C₁₂H₁₆CoN₂O₆ (space group C2/c) was studied in r2SCAN+rVV10, where its number of electrons in occupied 2p states per C atom equals 2.5, its occupied C 2p band center relative to the valence band maximum equals -5.99 eV, its number of electrons in occupied 2p states per O atom equals 4.8 and its occupied O 2p band center relative to the valence band maximum equals -4.92 eV.
Within r2SCAN+U, MnCmO4 (space group I41/amd) is found to have an in-plane (ab) hole effective mass of 8.4 m0 and a hole effective mass along the c axis of 1.7 m0.
KGeSb (space group R3m) was studied in r2SCAN+rVV10, where its electron DOS mass mde equals 1.1 m0, its effective density of states for electrons at T = 300 K equals 2.8e+19 per cm³, its energy difference between the first and second conduction bands equals 1.24 eV, its hole mass equals 0.34 m0, its hole DOS mass mdh equals 0.99 m0 and its effective density of states at the valence band edge at 300 K equals 2.5e+19 per cm³.
Within r2SCAN+rVV10 shifted to the HSE06 gap, Cs₂MnP₂Se₆ (space group P2₁/c) is found to have an index of refraction at 589 nm for light polarized 48° from the c-axis of 2.27, a refractive index along the b axis at 589 nm of 2.39 and a refractive index at 589 nm in a direction 11° from the a axis of 2.54.